Simulation summary

In₃GaN₄ (P4̄3m) / DFT-PBE / mass per unit volume 6.539 g/cm3 / average nearest-neighbor distance 2.068 Å / lattice constant a 4.924 Å / average nearest-neighbor distance around Ga (CN = 4) 2.001 Å / average nearest-neighbor distance around In (CN = 4) 2.179 Å
TaWSi4 (Cmmm), (010) surface, 4.0 Å film / DFT-PBE / electronic density of states near the Fermi level (within about 0.2 eV) 1.070 states/eV per atom
FeBiSbTe₄ (R3m) / rev-vdW-DF2 / cell volume per atom 29.8 Å³/atom
Sr3CaMg8 (P3m1) / DFT-PBE (remark: doubtful: it includes the strain energy of another functional's geometry) / enthalpy of formation -0.14 eV atom⁻¹